{"compound": "AlBN2", "space_group": "R3m, No. 160", "system": "-3% biaxial strain parallel to (11-20), zero out-of-plane strain", "method": "GW (G₀W₀@PBE)", "calculated smallest direct gap [eV]": 5.548}